Calculated properties

formula & system & method & remark & result \\
\hline
an isolated pair of neutral Sb and Te atoms & lowest electronic state found, relative to the separate atoms & scalar-relativistic r²SCAN & not checked against measurements & E_int at R = 0.35 Å 9642.7 eV; E_int at R = 0.4 Å 6753.9 eV; E_int at R = 0.45 Å 4898.7 eV; E_int at R = 0.5 Å 3629.4 eV; E_int at R = 0.6 Å 2051.4 eV; E_int at R = 0.7 Å 1208.1 eV \\
Cd + Sn system (two neutral atoms in free space) & lowest-lying state found, measured from the free-atom dissociation limit & scalar-relativistic r²SCAN & not checked against measurements & E_int at R = 1.4 Å 48.68 eV; E_int at R = 1.5 Å 31.60 eV; E_int at R = 1.6 Å 20.52 eV; E_int at R = 1.8 Å 8.453 eV; E_int at R = 2 Å 3.090 eV; E_int at R = 2.2 Å 0.686 eV \\
Ar + Ba system (two neutral atoms in free space) & lowest-lying state found, measured from the free-atom dissociation limit & scalar-relativistic CCSD(T) & not checked against measurements & E_int at R = 0.9 Å 274.1 eV; E_int at R = 1 Å 192.1 eV; E_int at R = 1.1 Å 135.2 eV; E_int at R = 1.2 Å 94.90 eV; E_int at R = 1.3 Å 67.48 eV; E_int at R = 1.4 Å 48.97 eV \\
Ga + Br system (two neutral atoms in free space) & lowest-lying state found, measured from the free-atom dissociation limit & scalar-relativistic r²SCAN & not checked against measurements & E_int at R = 1.2 Å 46.97 eV; E_int at R = 1.3 Å 29.57 eV; E_int at R = 1.4 Å 17.93 eV; E_int at R = 1.5 Å 10.10 eV; E_int at R = 1.6 Å 4.839 eV; E_int at R = 1.8 Å -0.977 eV \\
Ne + Cs system (two neutral atoms in free space) & lowest-lying state found, measured from the free-atom dissociation limit & scalar-relativistic MP2 & not checked against measurements & E_int at R = 0.6 Å 624.5 eV; E_int at R = 0.7 Å 390.1 eV; E_int at R = 0.8 Å 242.8 eV; E_int at R = 0.9 Å 150.8 eV; E_int at R = 1 Å 95.66 eV; E_int at R = 1.1 Å 62.78 eV \\
an isolated pair of neutral Si and Zn atoms & lowest electronic state found, relative to the separate atoms & scalar-relativistic ωB97M-V & not checked against measurements & E_int at R = 0.2 Å 8019.0 eV; E_int at R = 0.25 Å 5037.9 eV; E_int at R = 0.3 Å 3293.5 eV; E_int at R = 0.35 Å 2225.8 eV; E_int at R = 0.4 Å 1546.0 eV; E_int at R = 0.45 Å 1108.2 eV \\
Sr + Re system (two neutral atoms in free space) & lowest-lying state found, measured from the free-atom dissociation limit & scalar-relativistic CCSD(T) & not checked against measurements; lacks spin-orbit coupling, which matters here & E_int at R = 1.1 Å 144.6 eV; E_int at R = 1.2 Å 92.44 eV; E_int at R = 1.3 Å 59.70 eV; E_int at R = 1.4 Å 38.39 eV; E_int at R = 1.5 Å 24.52 eV; E_int at R = 1.6 Å 15.63 eV \\
Sn + Pb system (two neutral atoms in free space) & lowest-lying state found, measured from the free-atom dissociation limit & scalar-relativistic PBE0 & not checked against measurements & E_int at R = 0.4 Å 8867.2 eV; E_int at R = 0.45 Å 6221.2 eV; E_int at R = 0.5 Å 4521.2 eV; E_int at R = 0.6 Å 2552.5 eV; E_int at R = 0.7 Å 1484.5 eV; E_int at R = 0.8 Å 894.1 eV \\